Computed values

## monoclinic MnFeF6 (P2_1/c, #14)
r2SCAN+U results
transport spin polarization for the optimal current direction: 0.0 %
maximal altermagnetic spin-splitting energy: 0.00 eV
average altermagnetic spin splitting: 0.000 eV
stabilization energy of the best altermagnetic state over the best non-altermagnetic state: -13.9 meV per magnetic atom

## monoclinic Cr3O5 (C2/c, #15)
r2SCAN+U results
transport spin polarization for the optimal current direction: 0.0 %
maximal altermagnetic spin-splitting energy: 0.00 eV
average altermagnetic spin splitting: 0.000 eV
stabilization energy of the best altermagnetic state over the best non-altermagnetic state: -57.6 meV per magnetic atom

## tetragonal VClF2 (P4_2/mnm, #136)
r2SCAN results
transport spin polarization for the optimal current direction: 0.0 %
maximal altermagnetic spin-splitting energy: 0.00 eV
average altermagnetic spin splitting: 0.000 eV
stabilization energy of the best altermagnetic state over the best non-altermagnetic state: -136.9 meV per magnetic atom

## hexagonal NiMn2S3 (P6_3/mcm, #193)
r2SCAN results
transport spin polarization for the optimal current direction: 0.0 %
maximal altermagnetic spin-splitting energy: 0.00 eV
average altermagnetic spin splitting: 0.000 eV
stabilization energy of the best altermagnetic state over the best non-altermagnetic state: -11.8 meV per magnetic atom

## monoclinic CuSO4·H2O (C2/c, #15)
r2SCAN+rVV10 results
transport spin polarization for the optimal current direction: 0.0 %
maximal altermagnetic spin-splitting energy: 0.00 eV
average altermagnetic spin splitting: 0.000 eV
stabilization energy of the best altermagnetic state over the best non-altermagnetic state: -0.9 meV per magnetic atom

## monoclinic Ba2PrMoO6 (C2/m, #12)
r2SCAN+U results
transport spin polarization for the optimal current direction: 0.0 %
maximal altermagnetic spin-splitting energy: 0.00 eV
average altermagnetic spin splitting: 0.000 eV

## AlRuO4 (P21/c)
r2SCAN results
transport spin polarization for the optimal current direction: 0.0 %
maximal altermagnetic spin-splitting energy: 0.00 eV
average altermagnetic spin splitting: 0.000 eV
stabilization energy of the best altermagnetic state over the best non-altermagnetic state: -7.2 meV per magnetic atom

## tetragonal Rb3Mn2Cl7 (I4/mmm, #139)
r2SCAN+U+rVV10 results
transport spin polarization for the optimal current direction: 0.0 %
maximal altermagnetic spin-splitting energy: 0.00 eV
average altermagnetic spin splitting: 0.000 eV